optB88-vdW//rev-vdW-DF2 gives the reaction MoHCp(CO)3* → MoH(CO)3* + (Cp)* on Mo(110) precovered with 9.1 CO per nm² (supercell area of 1.75 nm²) (remark: the same calculation in rev-vdW-DF2 missed its lab check on clean surfaces' barriers; only an estimate, as no saddle converged) a forward activation barrier from the adsorbed reactant of 5.14 eV and a transition-state energy relative to the gas-phase reactant of 1.16 eV.